Simulation summary

amorphous InGaZnO4, Zn atom (bonded to 4 O; 3.76 Å from the defect) at an O vacancy holding one H (charge +1; as H on metal; the missing O was bonded to 1 Ga and 3 Zn; nearest metals Zn at 1.8 Å, Zn at 1.9 Å, Zn at 2.6 Å, Ga at 3.0 Å and In at 3.4 Å) by LAK on r2SCAN geometries (remark: such values missed their lab check; a learned potential made the glass) => ⁶⁷Zn C_Q 29.1 MHz
Si (silicon), As-C pair (AsSi–CSi), lowest-energy structure taken separately for each charge by HSE06 (remark: the pair may not be bound) => Fermi level above E_V at which the stable charge state changes between 0 and -1, for a hydrostatic volume change of -1.5% 0.888 eV, Fermi level above E_V at which the stable charge state changes between 0 and -1, for a hydrostatic volume change of +1.5% 0.895 eV, E_v-referenced 0/-1 charge-state transition energy at -2% biaxial strain in the (001) plane, most favourable orientation 0.776 eV, E_v-referenced 0/-1 charge-state transition energy at +2% biaxial strain in the (001) plane, most favourable orientation 0.717 eV, ε(0/-1) − E_VBM for the lowest-energy orientation under [110] uniaxial stress at -1% strain 0.797 eV, ε(0/-1) − E_VBM for the lowest-energy orientation under [110] uniaxial stress at +1% strain 0.833 eV
H/Ge(111) at a coverage of one H on every top-layer Ge atom, etch step (*Ge)SiHF2 + H2O(g) → *GeH + SiHF2(OH)(g) (H2O breaking the last Si-Ge back bond), simulation cell of 1.25 nm² by transition-state theory on r2SCAN+rVV10 (remark: this method missed its lab check on barriers) => log10 of the forward rate per vacant site (s⁻¹) from the gas at a reactant partial pressure of 1 Torr and 25 °C -12.5, log10 of the forward rate per vacant site (s⁻¹) from the gas at a reactant partial pressure of 1 Torr and 250 °C -6.5, log10 of the forward rate per vacant site (s⁻¹) from the gas at a reactant partial pressure of 1 Torr and 600 °C -3.2, log10 of the forward rate constant (s⁻¹) at 25 °C, starting from the adsorbed reactant -6.0, log10 of the forward rate constant (s⁻¹) at 250 °C, starting from the adsorbed reactant 1.6
β-Si3N4(0001) terminated with 6.0 NH2 and 6.0 NH groups per nm², reaction N-H* + SiMe2(NMe2)2 → N-SiMe2(NMe2)* + HNMe2 (first ligand exchange), A = 1.50 nm² per surface cell by RPBE//r2SCAN+rVV10 (remark: r2SCAN+rVV10 missed its lab check on barriers) => energy barrier measured from the adsorbed state 2.28 eV, transition-state energy relative to the separated reactants 2.59 eV, reverse barrier height with respect to the products in their adsorbed state 2.03 eV, ΔE‡_overall, largest rise from any state to a subsequent one, desorption step included 2.75 eV
gas-phase ion-pair formation e⁻ + AlMe2(GeH3) → AlMe2⁺ + GeH3⁻ + e⁻ by PBE0-D3(BJ)//ωB97X-D3(BJ) (remark: not checked against measurements) => thermochemical onset at 0 K 7.53 eV
a-InGaZnO (In:Ga:Zn = 4:1:1) with one O atom replaced by N, at an O site with original In–O bond lengths of 2.11, 2.11 and 2.11 Å by HSE06 (remark: a learned potential made the glass; not checked against measurements, and a related check on crystals missed; one site in one model; may include the glass's own relaxation) => transition level ε(1-/1+) measured from the VBM 1.33 eV
one Al atom on free-standing monolayer 1H-MoS2 with O in place of one S of the upper face, where it lands from above, in a periodic sheet of 81 atoms by r2SCAN+rVV10 (remark: the spin state depends on the k-mesh) => top filled electronic level, measured from the vacuum level on the side where the atom sits -4.46 eV, LUMO level, with the atom-side vacuum level as zero -4.36 eV
bixbyite indium(III) oxide in Ia-3, P-on-O substitution (PO), charge +1, C1 symmetry, local vibrational mode: the only one, mainly a stretch of O-P by r²SCAN => mode kinetic energy fraction on O at 1.70 Å from the defect's P 0.66, KE(defect P)/KE(mode) 0.27, angular deviation from ⟨110⟩ of the motion of the phosphorus atom in the defect 4 degrees